Simulation summary

C10H5BrO3 [P-1, #2] was studied in r²SCAN+rVV10, where its ratio of bulk modulus to shear modulus equals 2.83, its longitudinal sound velocity equals 3.29 km/s, its transverse sound velocity equals 1.62 km/s, its mean sound speed equals 1.81 km/s, its θD equals 245 K and its κph,min equals 0.75 W/m-K.
BiMnCs [P4/nmm, #129] was studied in r²SCAN+rVV10, where its ratio of bulk modulus to shear modulus equals 1.76, its longitudinal sound velocity equals 2.39 km/s, its transverse sound velocity equals 1.36 km/s, its mean sound speed equals 1.51 km/s, its θD equals 137 K and its κph,min equals 0.26 W/m-K.
Fe2CeSi2 [I4/mmm, #139] was studied in DFT-r2SCAN (remark: metallic, and in good metals electrons carry most of the heat), where its ratio of bulk modulus to shear modulus equals 1.70, its longitudinal sound velocity equals 5.77 km/s, its transverse sound velocity equals 3.32 km/s, its mean sound speed equals 3.68 km/s, its θD equals 431 K and its κph,min equals 1.1 W/m-K.
Within r²SCAN+rVV10, Bi12Ni4La [Im-3, #204] (remark: metallic, and in good metals electrons carry most of the heat) is found to have a ratio of bulk modulus to shear modulus of 3.35, a longitudinal sound velocity of 3.06 km/s, a transverse sound velocity of 1.41 km/s, a mean sound speed of 1.59 km/s, a θD of 160 K and a κph,min of 0.37 W/m-K.
Pb2Se5 [P1, #1] was studied in r²SCAN+rVV10, where its ratio of bulk modulus to shear modulus equals 1.86, its longitudinal sound velocity equals 2.73 km/s, its transverse sound velocity equals 1.53 km/s, its mean sound speed equals 1.70 km/s, its θD equals 168 K and its κph,min equals 0.35 W/m-K.
CuAlSnS4 [Imma] was studied in DFT-r2SCAN, where its ratio of bulk modulus to shear modulus equals 1.96, its longitudinal sound velocity equals 5.90 km/s, its transverse sound velocity equals 3.25 km/s, its mean sound speed equals 3.62 km/s, its θD equals 404 K and its κph,min equals 0.97 W/m-K.
Within DFT-r2SCAN, Pt4MgSr2Ge3 [P-4m2, #115] (remark: metallic, and in good metals electrons carry most of the heat) is found to have a ratio of bulk modulus to shear modulus of 4.60, a longitudinal sound velocity of 3.65 km/s, a transverse sound velocity of 1.50 km/s, a mean sound speed of 1.69 km/s, a θD of 186 K and a κph,min of 0.50 W/m-K.
Within DFT-r2SCAN, Ga2CaO4 [Pna21, #33] is found to have a ratio of bulk modulus to shear modulus of 2.13, a longitudinal sound velocity of 5.68 km/s, a transverse sound velocity of 3.05 km/s, a mean sound speed of 3.41 km/s, a θD of 431 K and a κph,min of 1.2 W/m-K.
Within DFT-r2SCAN, Rh3ScB4 [P63/m, #176] (remark: metallic, and in good metals electrons carry most of the heat) is found to have a ratio of bulk modulus to shear modulus of 2.12, a longitudinal sound velocity of 7.07 km/s, a transverse sound velocity of 3.80 km/s, a mean sound speed of 4.25 km/s, a θD of 577 K and a κph,min of 1.7 W/m-K.
Sn3Ru4Zr [I4/mmm, #139] was studied in DFT-r2SCAN (remark: metallic, and in good metals electrons carry most of the heat), where its ratio of bulk modulus to shear modulus equals 2.32, its longitudinal sound velocity equals 5.42 km/s, its transverse sound velocity equals 2.84 km/s, its mean sound speed equals 3.18 km/s, its θD equals 371 K and its κph,min equals 0.95 W/m-K.
AlMnFe2 [P4mm, #99] was studied in DFT-r2SCAN (remark: metallic, and in good metals electrons carry most of the heat), where its ratio of bulk modulus to shear modulus equals 2.34, its longitudinal sound velocity equals 5.39 km/s, its transverse sound velocity equals 2.81 km/s, its mean sound speed equals 3.15 km/s, its θD equals 401 K and its κph,min equals 1.1 W/m-K.
Within DFT-r2SCAN, AlAuPt2 [P4/mmm, #123] (remark: metallic, and in good metals electrons carry most of the heat) is found to have a ratio of bulk modulus to shear modulus of 3.59, a longitudinal sound velocity of 4.05 km/s, a transverse sound velocity of 1.82 km/s, a mean sound speed of 2.06 km/s, a θD of 247 K and a κph,min of 0.69 W/m-K.
Within DFT-r2SCAN, LaSnOS2 [P4/nmm] (remark: metallic, and in good metals electrons carry most of the heat) is found to have a ratio of bulk modulus to shear modulus of 2.08, a longitudinal sound velocity of 4.39 km/s, a transverse sound velocity of 2.38 km/s, a mean sound speed of 2.65 km/s, a θD of 284 K and a κph,min of 0.66 W/m-K.
AgIn4AlTe8 [P-42m] was studied in r²SCAN+rVV10, where its ratio of bulk modulus to shear modulus equals 2.03, its longitudinal sound velocity equals 2.97 km/s, its transverse sound velocity equals 1.62 km/s, its mean sound speed equals 1.81 km/s, its θD equals 166 K and its κph,min equals 0.33 W/m-K.
Ca3SiO4Cl2 [P21/c, #14] was studied in DFT-r2SCAN, where its ratio of bulk modulus to shear modulus equals 1.49, its longitudinal sound velocity equals 5.57 km/s, its transverse sound velocity equals 3.31 km/s, its mean sound speed equals 3.67 km/s, its θD equals 423 K and its κph,min equals 1.0 W/m-K.
Sr2SiTe2S2 [P21/m, #11] was studied in r²SCAN+rVV10, where its ratio of bulk modulus to shear modulus equals 1.77, its longitudinal sound velocity equals 3.83 km/s, its transverse sound velocity equals 2.17 km/s, its mean sound speed equals 2.42 km/s, its θD equals 236 K and its κph,min equals 0.49 W/m-K.
Ni2ZnSi [P4/mmm] was studied in DFT-r2SCAN (remark: metallic, and in good metals electrons carry most of the heat), where its ratio of bulk modulus to shear modulus equals 2.58, its longitudinal sound velocity equals 5.93 km/s, its transverse sound velocity equals 3.00 km/s, its mean sound speed equals 3.36 km/s, its θD equals 446 K and its κph,min equals 1.3 W/m-K.
Within DFT-r2SCAN, Cu5Ba2F14 [C2/c, #15] is found to have a ratio of bulk modulus to shear modulus of 4.17, a longitudinal sound velocity of 3.99 km/s, a transverse sound velocity of 1.70 km/s, a mean sound speed of 1.92 km/s, a θD of 242 K and a κph,min of 0.74 W/m-K.
Hg2AsF6 [C2/m, #12] was studied in r²SCAN+rVV10 (remark: metallic, and in good metals electrons carry most of the heat), where its ratio of bulk modulus to shear modulus equals 3.42, its longitudinal sound velocity equals 2.30 km/s, its transverse sound velocity equals 1.06 km/s, its mean sound speed equals 1.19 km/s, its θD equals 141 K and its κph,min equals 0.39 W/m-K.
C13H22N2O [P-1, #2] was studied in r²SCAN+rVV10, where its ratio of bulk modulus to shear modulus equals 1.65, its longitudinal sound velocity equals 4.09 km/s, its transverse sound velocity equals 2.37 km/s, its mean sound speed equals 2.63 km/s, its θD equals 398 K and its κph,min equals 1.3 W/m-K.
ZnPt5Y4 [C2/m, #12] was studied in DFT-r2SCAN (remark: metallic, and in good metals electrons carry most of the heat), where its ratio of bulk modulus to shear modulus equals 3.24, its longitudinal sound velocity equals 3.88 km/s, its transverse sound velocity equals 1.82 km/s, its mean sound speed equals 2.04 km/s, its θD equals 223 K and its κph,min equals 0.56 W/m-K.
C21H30CuF6Sb [R3, #146] was studied in r²SCAN+rVV10, where its ratio of bulk modulus to shear modulus equals 2.85, its longitudinal sound velocity equals 3.25 km/s, its transverse sound velocity equals 1.59 km/s, its mean sound speed equals 1.78 km/s, its θD equals 261 K and its κph,min equals 0.87 W/m-K.
Within DFT-r2SCAN, CrAlGa2S6 [C2/c, #15] is found to have a ratio of bulk modulus to shear modulus of 1.80, a longitudinal sound velocity of 6.39 km/s, a transverse sound velocity of 3.61 km/s, a mean sound speed of 4.02 km/s, a θD of 449 K and a κph,min of 1.1 W/m-K.
Within DFT-r2SCAN, AlCsO2 [Fd-3m, #227] is found to have a ratio of bulk modulus to shear modulus of 1.93, a longitudinal sound velocity of 6.03 km/s, a transverse sound velocity of 3.34 km/s, a mean sound speed of 3.72 km/s, a θD of 432 K and a κph,min of 1.1 W/m-K.
SrYNi2P2 [P-3m1] was studied in DFT-r2SCAN (remark: metallic, and in good metals electrons carry most of the heat), where its ratio of bulk modulus to shear modulus equals 1.88, its longitudinal sound velocity equals 5.76 km/s, its transverse sound velocity equals 3.21 km/s, its mean sound speed equals 3.57 km/s, its θD equals 404 K and its κph,min equals 0.98 W/m-K.
MgSrSb2 [Pnma, #62] was studied in r²SCAN+rVV10 (remark: metallic, and in good metals electrons carry most of the heat), where its ratio of bulk modulus to shear modulus equals 1.36, its longitudinal sound velocity equals 3.90 km/s, its transverse sound velocity equals 2.37 km/s, its mean sound speed equals 2.62 km/s, its θD equals 252 K and its κph,min equals 0.50 W/m-K.
Within DFT-r2SCAN, Cu6Rh2Ni [P-1, #2] (remark: metallic, and in good metals electrons carry most of the heat) is found to have a ratio of bulk modulus to shear modulus of 2.85, a longitudinal sound velocity of 5.28 km/s, a transverse sound velocity of 2.58 km/s, a mean sound speed of 2.90 km/s, a θD of 377 K and a κph,min of 1.1 W/m-K.
Mg2CaBa8 [Immm, #71] was studied in DFT-r2SCAN (remark: metallic, and in good metals electrons carry most of the heat), where its ratio of bulk modulus to shear modulus equals 1.95, its longitudinal sound velocity equals 2.27 km/s, its transverse sound velocity equals 1.25 km/s, its mean sound speed equals 1.39 km/s, its θD equals 110 K and its κph,min equals 0.19 W/m-K.
Within DFT-r2SCAN, PdLa2Ge3 [Imm2, #44] (remark: metallic, and in good metals electrons carry most of the heat) is found to have a ratio of bulk modulus to shear modulus of 2.18, a longitudinal sound velocity of 4.36 km/s, a transverse sound velocity of 2.32 km/s, a mean sound speed of 2.60 km/s, a θD of 271 K and a κph,min of 0.62 W/m-K.
Within DFT-r2SCAN, Fe3Y2Si5 [P4/mnc, #128] (remark: metallic, and in good metals electrons carry most of the heat) is found to have a ratio of bulk modulus to shear modulus of 1.30, a longitudinal sound velocity of 7.16 km/s, a transverse sound velocity of 4.41 km/s, a mean sound speed of 4.87 km/s, a θD of 593 K and a κph,min of 1.5 W/m-K.
Within DFT-r2SCAN, Cu2MnSiSe4 [Pmn21] is found to have a ratio of bulk modulus to shear modulus of 2.68, a longitudinal sound velocity of 4.46 km/s, a transverse sound velocity of 2.22 km/s, a mean sound speed of 2.50 km/s, a θD of 266 K and a κph,min of 0.64 W/m-K.
Within DFT-r2SCAN, Pd5Sb [C2/m, #12] (remark: metallic, and in good metals electrons carry most of the heat) is found to have a ratio of bulk modulus to shear modulus of 4.12, a longitudinal sound velocity of 4.45 km/s, a transverse sound velocity of 1.90 km/s, a mean sound speed of 2.15 km/s, a θD of 256 K and a κph,min of 0.73 W/m-K.